Within RPBE-D3//r2SCAN+rVV10, SiCl4 on non-crystalline SiO2 with 2.1 O–SiMe3 and 2.1 OH per nm² (coverage 0.69 per nm², intact) (remark: not checked against measurements; one small patch, and a learned potential made the glass) is found to have a ΔE_ads (negative means binding) of -0.38 eV.
Within rev-vdW-DF2//r2SCAN+rVV10, 2-dimethylaminoethanol adsorbed on hydroxylated α-Al2O3(0001), with 15.3 bridging OH per nm² (coverage 0.73 per nm², intact) (remark: not checked against measurements) is found to have a ΔE_ads (negative means binding) of -0.97 eV.
Within r2SCAN+rVV10, SiH3Cl adsorbed on the (0001) face of β-Si3N4 carrying 6.0 × 10¹⁴ cm⁻² NH2 and 6.0 × 10¹⁴ cm⁻² NH (coverage 0.67 per nm², intact) (remark: not checked against measurements) is found to have a ΔE_ads (negative means binding) of -0.47 eV.
Within ωB97M-V//r2SCAN+rVV10, hexafluorobutadiene adsorbed on bare InP(110) (coverage 0.68 per nm², intact) (remark: the same calculation in r2SCAN+rVV10 missed its lab check) is found to have a ΔE_ads (negative means binding) of -1.38 eV.